Simulation summary

Calculations on a film, in (010) orientation, of Pd₅Ag (around 12 angstroms thick, outermost palladium swapped out for platinum) with DFT-PBEsol yield a DOS near EF (about ±0.2 eV) of 1.525 states/eV per atom.